Calculated properties

- Rh(acac)(cod) + SiHCl3 → Rh(SiCl3)(cod) + Hacac (gas phase), Hacac: acetylacetone (enol), acac: acetylacetonate, cod: 1,5-cyclooctadiene: PW6B95-D3(BJ)//ωB97X-D3(BJ) (remark: not checked against measurements; an atom bridges the metal and another atom in the product) reaction enthalpy at 298 K 72.1 kJ/mol
- the gas-phase protolysis WO(CH3O)F3 + CH3OH → WO(CH3O)2F2 + HF: CCSD(T)//ωB97X-D3(BJ) (remark: the same calculation in ωB97M-V missed its lab check on transition metals' reaction enthalpies) reaction enthalpy at 298 K 3.6 kJ/mol
- reaction InF3(g) + Si2Cl6(g) → In(SiCl3)F2(g) + SiCl3F(g): ωB97M-V//ωB97X-D3(BJ) (remark: not checked against measurements) reaction enthalpy at 298 K -148.4 kJ/mol, Gibbs energy of reaction at 100 °C and 1 bar -154.7 kJ/mol, Gibbs energy of reaction at 200 °C and 1 bar -156.4 kJ/mol, Gibbs energy of reaction at 300 °C and 1 bar -158.2 kJ/mol, Gibbs energy of reaction at 400 °C and 1 bar -160.1 kJ/mol
- vapor-phase conversion of Zn(C2H5)2 and CH3 into Zn(C2H4)(C2H5) and CH4 by an abstraction mechanism: PBE0-D3(BJ)//ωB97X-D3(BJ) reaction enthalpy at 298 K -51.5 kJ/mol
- vapor-phase oxidative addition (OA) step Ru(CH2CHCHCH2)(CO)2 + CH3CH2I → Ru(CH2CHCHCH2)(C2H5)I(CO)2: r2SCAN-D4//ωB97X-D3(BJ) (remark: the same calculation in ωB97M-V missed its lab check on transition metals' reaction enthalpies; the path may end in a higher isomer of the product) reaction enthalpy at 298 K -84.2 kJ/mol
- gas-phase formation of GeCl(NH2)3 and HCl from GeCl2(NH2)2 and NH3 by protonolysis: ωB97M-V//ωB97X-D3(BJ) reaction enthalpy at 298 K 54.9 kJ/mol, Gibbs energy of reaction at 100 °C and 1 bar 55.6 kJ/mol, Gibbs energy of reaction at 200 °C and 1 bar 56.0 kJ/mol, Gibbs energy of reaction at 300 °C and 1 bar 56.2 kJ/mol, Gibbs energy of reaction at 400 °C and 1 bar 56.4 kJ/mol
- gas-phase formation of VO(OOH)Cl2 and HCl from VOCl3 and H2O2 by protonolysis: r2SCAN-D4//ωB97X-D3(BJ) (remark: the same calculation in ωB97M-V missed its lab check on transition metals' reaction enthalpies) reaction enthalpy at 298 K -16.9 kJ/mol
- gas-phase reaction MoH2Cp2 + SiH(OSiH3)3 → MoH(Si(OSiH3)3)Cp2 + H2, second reactant: a molecular model of a hydride; surface modeled: silica: r2SCAN-D4//ωB97X-D3(BJ) (remark: not checked against measurements) reaction enthalpy at 298 K -42.1 kJ/mol
- vapor-phase oxidative addition (OA) step RhCl3 + Cl2 → RhCl5: r2SCAN-D4//ωB97X-D3(BJ) (remark: the same calculation in ωB97M-V missed its lab check on transition metals' reaction enthalpies; a ground state's spin is unsure; the path may end in a higher isomer of the product) reaction enthalpy at 298 K -92.4 kJ/mol
- gas-phase formation of PtF5I and HF from PtF6 and HI by protonolysis: ωB97M-V//ωB97X-D3(BJ) (remark: this method missed its lab check on transition metals' reaction enthalpies; strong spin-orbit coupling is left out) reaction enthalpy at 298 K -217.6 kJ/mol, Gibbs energy of reaction at 100 °C and 1 bar -224.3 kJ/mol, Gibbs energy of reaction at 200 °C and 1 bar -225.7 kJ/mol, Gibbs energy of reaction at 300 °C and 1 bar -227.2 kJ/mol, Gibbs energy of reaction at 400 °C and 1 bar -228.6 kJ/mol
- gas-phase oxidative addition of H2S to Rh(Me-amd)(CO)2 to give RhH(Me-amd)(SH)(CO)2, Me-amd: N,N'-dimethylacetamidinate: PBE0-D3(BJ)//ωB97X-D3(BJ) (remark: the same calculation in ωB97M-V missed its lab check on transition metals' reaction enthalpies; a species has a lower, rearranged form) reaction enthalpy at 298 K 9.4 kJ/mol
- gas-phase formation of Al(OH)2Cl and HCl from Al(OH)Cl2 and H2O by protonolysis: r2SCAN-D4//ωB97X-D3(BJ) reaction enthalpy at 298 K 17.7 kJ/mol
- gas-phase reaction Mo((CH3)3CN)2(N(CH3)2)2 + SiH3OH → Mo((CH3)3CN)2(N(CH3)2)(OSiH3) + HN(CH3)2, second reactant: a molecular model of a lone silanol, in its smallest model; surface modeled: silica: PBE0-D3(BJ)//ωB97X-D3(BJ) (remark: not checked against measurements) reaction enthalpy at 298 K -42.7 kJ/mol
- exchange reaction Sn(CH3)2Cl2(g) + Al(CH3)3(g) → Sn(CH3)3Cl(g) + Al(CH3)2Cl(g): ωB97M-V//ωB97X-D3(BJ) (remark: not checked against measurements) reaction enthalpy at 298 K -62.0 kJ/mol, Gibbs energy of reaction at 100 °C and 1 bar -62.9 kJ/mol, Gibbs energy of reaction at 200 °C and 1 bar -63.3 kJ/mol, Gibbs energy of reaction at 300 °C and 1 bar -63.7 kJ/mol, Gibbs energy of reaction at 400 °C and 1 bar -64.1 kJ/mol
- exchange reaction ScBr3(g) + SiCl4(g) → ScBr2Cl(g) + SiBrCl3(g): PW6B95-D3(BJ)//ωB97X-D3(BJ) (remark: not checked against measurements) reaction enthalpy at 298 K 7.6 kJ/mol
- gas-phase reaction Hf(N(CH3)2)4 + H2O2 → Hf(N(CH3)2)3(OOH) + HN(CH3)2: r2SCAN-D4//ωB97X-D3(BJ) (remark: the same calculation in ωB97M-V missed its lab check on transition metals' reaction enthalpies) reaction enthalpy at 298 K -85.4 kJ/mol
- the gas-phase ligand exchange SiH3N(CH3)2 + SnCl4 → SiH2ClN(CH3)2 + SnHCl3: ωB97M-V//ωB97X-D3(BJ) (remark: not checked against measurements) reaction enthalpy at 298 K -46.8 kJ/mol, Gibbs energy of reaction at 100 °C and 1 bar -49.1 kJ/mol, Gibbs energy of reaction at 200 °C and 1 bar -49.7 kJ/mol, Gibbs energy of reaction at 300 °C and 1 bar -50.2 kJ/mol, Gibbs energy of reaction at 400 °C and 1 bar -50.8 kJ/mol
- gas-phase reaction CH3CH2NCH2 → C2H4 + CH2NH: PBE0-D3(BJ) (remark: not checked against measurements) reaction enthalpy at 298 K 107.1 kJ/mol, reaction entropy at 298 K and 1 bar 149 J/(mol K)
- vapor-phase exchange reaction [Nb(N(CH3)2)5] + Si2H6 → [NbH(N(CH3)2)4] + CH3N(CH3)SiH2SiH3: r2SCAN-D4//ωB97X-D3(BJ) (remark: not checked against measurements) reaction enthalpy at 298 K 29.2 kJ/mol
- the gas-phase ligand exchange SiCl2(CH3)2 + Al(CH3)3 → SiCl(CH3)3 + Al(CH3)2Cl: ωB97M-V//ωB97X-D3(BJ) (remark: not checked against measurements) reaction enthalpy at 298 K -74.0 kJ/mol, Gibbs energy of reaction at 100 °C and 1 bar -73.9 kJ/mol, Gibbs energy of reaction at 200 °C and 1 bar -74.1 kJ/mol, Gibbs energy of reaction at 300 °C and 1 bar -74.4 kJ/mol, Gibbs energy of reaction at 400 °C and 1 bar -74.7 kJ/mol
- protonolysis reaction InCl3 + HN(CH3)2 → In(N(CH3)2)Cl2 + HCl in the gas phase: CCSD(T)//ωB97X-D3(BJ) reaction enthalpy at 298 K 76.6 kJ/mol
- gas-phase ligand-exchange reaction RuF5 + SiH3N(CH3)2 → Ru(N(CH3)2)F4 + SiH3F: PBE0-D3(BJ)//ωB97X-D3(BJ) (remark: not checked against measurements) reaction enthalpy at 298 K -220.1 kJ/mol
- gas-phase formation of RuCl2F2 and HCl from RuCl3F and HF by protonolysis: ωB97M-V//ωB97X-D3(BJ) (remark: this method missed its lab check on transition metals' reaction enthalpies; a ground state's spin is unsure) reaction enthalpy at 298 K 50.2 kJ/mol, Gibbs energy of reaction at 100 °C and 1 bar 44.9 kJ/mol, Gibbs energy of reaction at 200 °C and 1 bar 43.2 kJ/mol, Gibbs energy of reaction at 300 °C and 1 bar 41.5 kJ/mol, Gibbs energy of reaction at 400 °C and 1 bar 39.7 kJ/mol
- gas-phase ligand metathesis Co(acac)2 + SiCl4 → Co(acac)Cl + SiCl3OC(CH3)(CHC(CH3)(O)), acac: acetylacetonate: r2SCAN-D4//ωB97X-D3(BJ) (remark: not checked against measurements) reaction enthalpy at 298 K 56.5 kJ/mol